Formula; System; Functional; Remark; Result
InGaZnO4 with an amorphous structure; "O atom (neighbours Ga at 1.85 Å (which has 4 O), Zn at 1.91 Å (4 O), In at 2.16 Å (5 O); 1.68 Å from the defect) at an O vacancy (charge +2; the missing O was bonded to 1 In, 1 Ga and 2 Zn; nearest metals Zn at 1.9 Å, Ga at 2.0 Å, Zn at 2.4 Å, In at 2.5 Å and Ga at 3.2 Å)"; LAK on r2SCAN geometries; "such values missed their lab check; a learned potential made the glass"; "¹⁷O quadrupole coupling constant (C_Q) 3.88 MHz; asymmetry parameter of the nuclear quadrupole interaction 0.78"
amorphous In-Zn oxide (In:Zn = 2:1); O atom (bonded to 3 In at 2.06 to 2.15 Å), defect-free, quenched sample 7; r²SCAN; "such values missed their lab check; a learned potential made the glass"; "¹⁷O quadrupole coupling constant (C_Q) 4.01 MHz; asymmetry parameter of the nuclear quadrupole interaction 0.27"
amorphous In-Ga oxide (In:Ga = 1:1); "O atom (bonded to 2 In and 1 Ga; 2.84 Å from the defect) at interstitial H (charge -1; as H on metal; nearest metals In at 1.7 Å, Ga at 2.7 Å, In at 2.8 Å, Ga at 2.8 Å and Ga at 3.4 Å)"; r²SCAN; "such values missed their lab check; a learned potential made the glass; usually not the lowest form at this charge"; "¹⁷O quadrupole coupling constant (C_Q) 6.09 MHz; asymmetry parameter of the nuclear quadrupole interaction 0.22"
amorphous In-Ga-Zn-O (In:Ga:Zn = 3:2:1); "O atom (bonded to 1 In and 2 Ga; 2.56 Å from the defect) at interstitial H (charge -1; as H on metal; nearest metals In at 1.8 Å, Ga at 2.4 Å, Ga at 2.9 Å, In at 2.9 Å and Zn at 3.0 Å)"; HSE06 on r2SCAN geometries; "such values missed their lab check; a learned potential made the glass; usually not the lowest form at this charge"; ¹⁷O quadrupole coupling constant (C_Q) 5.96 MHz
a-InZnO (In:Zn = 5:1); "O atom (neighbours In at 2.22 Å (which has 6 O), In at 2.22 Å (5 O), In at 2.25 Å (6 O), In at 2.29 Å (5 O); 2.43 Å from the defect) at an O vacancy (charge +2; the missing O was bonded to 3 In; nearest metals In at 2.3 Å, In at 2.4 Å, In at 2.4 Å, In at 3.2 Å and In at 3.5 Å)"; LAK on r2SCAN geometries; "such values missed their lab check; a learned potential made the glass"; "¹⁷O quadrupole coupling constant (C_Q) -2.70 MHz; asymmetry parameter of the nuclear quadrupole interaction 0.63"
a-GaZnO (Ga:Zn = 1:1); O atom (bonded to 1 Ga and 2 Zn at 1.82 to 1.96 Å), quenched sample no. 3, free of defects; r²SCAN; "such values missed their lab check; a learned potential made the glass"; "¹⁷O quadrupole coupling constant (C_Q) 4.88 MHz; asymmetry parameter of the nuclear quadrupole interaction 0.31"
In2O3 with an amorphous structure; "O atom (neighbours In at 2.07 Å (which has 5 O), In at 2.12 Å (6 O), In at 2.20 Å (5 O); 2.66 Å from the defect) at interstitial H (charge -1; as H on metal; nearest metals In at 1.8 Å, In at 2.0 Å, In at 2.9 Å, In at 3.1 Å and In at 3.1 Å)"; HSE06 on r2SCAN geometries; "such values missed their lab check; a learned potential made the glass; usually not the lowest form at this charge; includes a lasting rearrangement of the glass; the sign means little, as η is near 1"; "¹⁷O quadrupole coupling constant (C_Q) 3.20 MHz; asymmetry parameter of the nuclear quadrupole interaction 0.93"
a-GaZnO (Ga:Zn = 2:1); "O atom (bonded to 1 Ga and 2 Zn; 3.77 Å from the defect) at interstitial H (charge +1; as a hydroxyl; nearest metals Ga at 2.5 Å, Zn at 2.6 Å, Ga at 3.2 Å, Zn at 3.3 Å and Ga at 3.3 Å)"; LAK on r2SCAN geometries; "such values missed their lab check; a learned potential made the glass; includes a lasting rearrangement of the glass"; ¹⁷O quadrupole coupling constant (C_Q) 4.63 MHz
amorphous In-Ga oxide (In:Ga = 3:1); "O atom (bonded to 3 In; to 4 In without the defect; 2.67 Å from the defect) at interstitial H (charge -1; as a hydroxyl; nearest metals In at 2.3 Å, In at 2.4 Å, In at 2.7 Å, In at 2.9 Å and In at 2.9 Å)"; HSE06 on r2SCAN geometries; "such values missed their lab check; a learned potential made the glass; metals trap two of the electrons, and in HSE06 such forms are almost never as stable as charge +1"; ¹⁷O quadrupole coupling constant (C_Q) 3.87 MHz
a-GaZnO (Ga:Zn = 5:1); "O atom (bonded to 3 Ga; 3.33 Å from the defect) at interstitial H (charge -1; as a hydroxyl; nearest metals Ga at 2.4 Å, Ga at 2.5 Å, Ga at 2.5 Å, Ga at 2.6 Å and Zn at 2.6 Å)"; HSE06 on r2SCAN geometries; "such values missed their lab check; a learned potential made the glass; metals trap two of the electrons; includes a lasting rearrangement of the glass"; ¹⁷O quadrupole coupling constant (C_Q) 5.34 MHz
a-InGaO (In:Ga = 1:2); "O atom (bonded to 1 In and 2 Ga; 3.48 Å from the defect) at interstitial H (charge -1; as a hydroxyl; nearest metals Ga at 2.4 Å, Ga at 2.4 Å, Ga at 2.5 Å, Ga at 2.7 Å and In at 2.9 Å)"; LAK on r2SCAN geometries; "such values missed their lab check; a learned potential made the glass; metals trap two of the electrons, and in HSE06 such forms are almost never as stable as charge +1; includes a lasting rearrangement of the glass"; ¹⁷O quadrupole coupling constant (C_Q) 4.37 MHz
amorphous In-Ga-Zn-O (In:Ga:Zn = 1:1:4); "O atom (bonded to 2 Ga and 1 Zn; 4.00 Å from the defect) at interstitial H (charge -1; as H on metal; nearest metals Zn at 1.6 Å, Zn at 1.7 Å, Ga at 3.0 Å, Ga at 3.1 Å and Zn at 3.6 Å)"; LAK on r2SCAN geometries; "such values missed their lab check; a learned potential made the glass; usually not the lowest form at this charge"; ¹⁷O quadrupole coupling constant (C_Q) 5.17 MHz
a-InGaO (In:Ga = 1:5); "O atom (bonded to 3 Ga; 2.68 Å from the defect) at an O vacancy holding one H (charge -1; as H on metal; the missing O was bonded to 3 Ga; nearest metals Ga at 1.9 Å, Ga at 2.1 Å, Ga at 2.2 Å, Ga at 3.2 Å and Ga at 3.3 Å)"; r²SCAN; "such values missed their lab check; a learned potential made the glass; metals trap two of the electrons, and in HSE06 such forms are almost never as stable as charge +1"; "¹⁷O quadrupole coupling constant (C_Q) 5.59 MHz; asymmetry parameter of the nuclear quadrupole interaction 0.08"
amorphous In-Ga-Zn-O (In:Ga:Zn = 2:1:3); "O atom (bonded to 1 In and 2 Zn; 3.35 Å from the defect) at an O vacancy (charge 0; the missing O was bonded to 3 In; nearest metals In at 1.9 Å, In at 2.0 Å, In at 2.6 Å, Ga at 2.7 Å and Ga at 3.2 Å)"; r²SCAN; "such values missed their lab check; a learned potential made the glass"; "¹⁷O quadrupole coupling constant (C_Q) 3.95 MHz; asymmetry parameter of the nuclear quadrupole interaction 0.39"
amorphous Ga-Zn oxide (Ga:Zn = 1:2); "O atom (bonded to 2 Ga and 1 Zn; 3.32 Å from the defect) at an O vacancy holding two H (charge +2; as one H on metal and a hydroxyl; the missing O was bonded to 4 Zn; nearest metals Zn at 1.8 Å, Zn at 1.9 Å, Zn at 2.1 Å, Zn at 2.4 Å and Zn at 3.4 Å)"; HSE06 on r2SCAN geometries; "such values missed their lab check; a learned potential made the glass"; ¹⁷O quadrupole coupling constant (C_Q) 4.82 MHz
a-GaZnO (Ga:Zn = 1:5); "O atom (bonded to 2 Ga and 1 Zn; to 2 Ga and 2 Zn without the defect; 2.91 Å from the defect) at an O vacancy holding two H (charge +2; as one H on metal and a hydroxyl; the missing O was bonded to 2 Ga and 1 Zn; nearest metals Ga at 1.7 Å, Zn at 2.0 Å, Ga at 2.9 Å, Zn at 3.0 Å and Ga at 3.3 Å)"; r²SCAN; "such values missed their lab check; a learned potential made the glass; the sign means little, as η is near 1"; "¹⁷O quadrupole coupling constant (C_Q) 4.27 MHz; asymmetry parameter of the nuclear quadrupole interaction 0.94"
a-InGaO (In:Ga = 2:1); "O atom (bonded to 4 In; 3.24 Å from the defect) at an O vacancy (charge 0; the missing O was bonded to 3 In; nearest metals In at 1.6 Å, In at 1.9 Å, In at 2.3 Å, In at 3.3 Å and In at 3.5 Å)"; LAK on r2SCAN geometries; "such values missed their lab check; a learned potential made the glass"; ¹⁷O quadrupole coupling constant (C_Q) 1.59 MHz
amorphous In-Ga-Zn oxide (In:Ga:Zn = 10:1:1); O atom (bonded to 3 In and 1 Zn at 2.00 to 2.21 Å), defect-free, quenched sample 5; r²SCAN; "such values missed their lab check; a learned potential made the glass"; "¹⁷O quadrupole coupling constant (C_Q) -1.81 MHz; asymmetry parameter of the nuclear quadrupole interaction 0.77"
amorphous In-Zn oxide (In:Zn = 1:2); "O atom (bonded to 1 In and 4 Zn; to 1 In and 3 Zn without the defect; 3.07 Å from the defect) at an O vacancy (charge 0; the missing O was bonded to 2 In and 2 Zn; nearest metals Zn at 1.5 Å, Zn at 1.6 Å, In at 2.3 Å, In at 2.6 Å and Zn at 2.9 Å)"; HSE06 on r2SCAN geometries; "such values missed their lab check; a learned potential made the glass"; ¹⁷O quadrupole coupling constant (C_Q) -1.19 MHz
a-InZnO (In:Zn = 1:5); O atom (bonded to 1 In and 3 Zn at 2.01 to 2.13 Å), quenched sample no. 4, free of defects; r²SCAN; "such values missed their lab check; a learned potential made the glass"; "¹⁷O quadrupole coupling constant (C_Q) -3.51 MHz; asymmetry parameter of the nuclear quadrupole interaction 0.38"
amorphous In-Ga-Zn-O (In:Ga:Zn = 5:1:6); "O atom (bonded to 3 In and 1 Zn; 2.38 Å from the defect) at interstitial H (charge -1; as a hydroxyl; nearest metals Zn at 2.3 Å, In at 2.5 Å, Ga at 2.8 Å, In at 3.0 Å and Zn at 3.2 Å)"; LAK on r2SCAN geometries; "such values missed their lab check; a learned potential made the glass; it may ionize in a larger cell; metals trap two of the electrons, and in HSE06 such forms are almost never as stable as charge +1; includes a lasting rearrangement of the glass"; ¹⁷O quadrupole coupling constant (C_Q) 1.90 MHz
amorphous In-Ga-Zn-O (In:Ga:Zn = 1:2:1); "O atom (bonded to 2 Ga and 1 Zn; to 3 Ga and 1 Zn without the defect; 3.19 Å from the defect) at an O vacancy holding two H (charge +2; as one H on metal and a hydroxyl; the missing O was bonded to 2 Ga and 1 Zn; nearest metals Ga at 1.6 Å, Zn at 2.7 Å, Ga at 2.8 Å, Ga at 2.8 Å and Ga at 3.1 Å)"; HSE06 on r2SCAN geometries; "such values missed their lab check; a learned potential made the glass"; ¹⁷O quadrupole coupling constant (C_Q) 6.11 MHz
Ga2O3 with an amorphous structure; "O atom (bonded to 3 Ga; 3.62 Å from the defect) at interstitial H (charge -1; as a hydroxyl; nearest metals Ga at 2.4 Å, Ga at 2.5 Å, Ga at 2.7 Å, Ga at 3.3 Å and Ga at 3.3 Å)"; LAK on r2SCAN geometries; "such values missed their lab check; a learned potential made the glass; metals trap two of the electrons; includes a lasting rearrangement of the glass"; ¹⁷O quadrupole coupling constant (C_Q) 6.30 MHz
amorphous In-Ga-Zn-O (In:Ga:Zn = 1:3:2); "O atom (bonded to 1 In and 2 Zn; 3.13 Å from the defect) at interstitial H (charge -1; as H on metal; nearest metals Zn at 1.8 Å, In at 2.0 Å, Zn at 2.0 Å, Ga at 3.1 Å and Zn at 3.6 Å)"; HSE06 on r2SCAN geometries; "such values missed their lab check; a learned potential made the glass; usually not the lowest form at this charge; includes a lasting rearrangement of the glass"; ¹⁷O quadrupole coupling constant (C_Q) 6.34 MHz
amorphous In-Ga-Zn-O (In:Ga:Zn = 1:4:1); "O atom (bonded to 3 Ga; 2.89 Å from the defect) at an O vacancy holding two H (charge +2; as one H on metal and a hydroxyl; the missing O was bonded to 2 Ga and 1 Zn; nearest metals Ga at 1.8 Å, Ga at 1.9 Å, Zn at 2.6 Å, Ga at 2.9 Å and Ga at 3.7 Å)"; HSE06 on r2SCAN geometries; "such values missed their lab check; a learned potential made the glass"; ¹⁷O quadrupole coupling constant (C_Q) 6.50 MHz
amorphous In-Ga-Zn oxide (In:Ga:Zn = 2:3:1); "O atom (bonded to 3 In and 1 Zn; 2.43 Å from the defect) at interstitial H (charge -1; as H on metal; nearest metals Zn at 1.7 Å, Ga at 2.0 Å, In at 2.2 Å, In at 2.3 Å and Zn at 2.9 Å)"; r²SCAN; "such values missed their lab check; a learned potential made the glass; usually not the lowest form at this charge"; "¹⁷O quadrupole coupling constant (C_Q) -2.17 MHz; asymmetry parameter of the nuclear quadrupole interaction 0.25"
a-InZnO (In:Zn = 1:1); "O atom (bonded to 3 In and 1 Zn; 2.63 Å from the defect) at interstitial H (charge -1; as a hydroxyl; nearest metals In at 2.5 Å, In at 2.5 Å, In at 2.7 Å, Zn at 2.8 Å and In at 2.9 Å)"; HSE06 on r2SCAN geometries; "such values missed their lab check; a learned potential made the glass; it may ionize in a larger cell; metals trap two of the electrons, and in HSE06 such forms are almost never as stable as charge +1"; ¹⁷O quadrupole coupling constant (C_Q) 2.26 MHz
amorphous In-Ga-Zn-O (In:Ga:Zn = 3:1:1); "O atom (bonded to 4 In; 2.64 Å from the defect) at an O vacancy holding one H (charge +1; as H on metal; the missing O was bonded to 3 In and 1 Zn; nearest metals In at 2.1 Å, In at 2.2 Å, Zn at 2.6 Å, In at 2.7 Å and Zn at 2.9 Å)"; HSE06 on r2SCAN geometries; "such values missed their lab check; a learned potential made the glass; the sign means little, as η is near 1"; ¹⁷O quadrupole coupling constant (C_Q) 3.07 MHz
amorphous In-Ga-Zn-O (In:Ga:Zn = 1:1:2); "O atom (bonded to 1 In, 1 Ga and 2 Zn; 3.23 Å from the defect) at interstitial H (charge +1; as a hydroxyl; nearest metals Zn at 2.4 Å, Zn at 2.6 Å, Zn at 2.8 Å, Ga at 2.9 Å and In at 3.0 Å)"; r²SCAN; "such values missed their lab check; a learned potential made the glass; includes a lasting rearrangement of the glass"; "¹⁷O quadrupole coupling constant (C_Q) 4.10 MHz; asymmetry parameter of the nuclear quadrupole interaction 0.30"
amorphous In-Ga-Zn-O (In:Ga:Zn = 2:1:2); "O atom (bonded to 1 In, 1 Ga and 2 Zn; to 1 Ga and 2 Zn without the defect; 3.94 Å from the defect) at interstitial H (charge -1; as H on metal; nearest metals Zn at 1.7 Å, Ga at 2.0 Å, Zn at 2.0 Å, Ga at 3.1 Å and Zn at 3.2 Å)"; LAK on r2SCAN geometries; "such values missed their lab check; a learned potential made the glass; usually not the lowest form at this charge"; ¹⁷O quadrupole coupling constant (C_Q) 1.58 MHz
amorphous In-Ga-Zn-O (In:Ga:Zn = 1:3:6); O atom (bonded to 2 Ga and 1 Zn at 1.83 to 2.36 Å), quenched sample no. 5, free of defects; HSE06 on r2SCAN geometries; "such values missed their lab check; a learned potential made the glass"; ¹⁷O quadrupole coupling constant (C_Q) 6.44 MHz
amorphous In-Ga-Zn-O (In:Ga:Zn = 3:1:2); "O atom (bonded to 3 In and 1 Zn; 2.93 Å from the defect) at an O vacancy with one H 4.0 Å away (charge -1; as H on metal; the missing O was bonded to 2 In and 2 Zn; the metals nearest to the vacant site are In at 1.3 Å, In at 1.7 Å, In at 2.8 Å, Zn at 3.8 Å and Ga at 3.8 Å)"; HSE06 on r2SCAN geometries; "such values missed their lab check; a learned potential made the glass; metals trap two of the electrons, and in HSE06 such forms are almost never as stable as charge +1"; ¹⁷O quadrupole coupling constant (C_Q) 1.00 MHz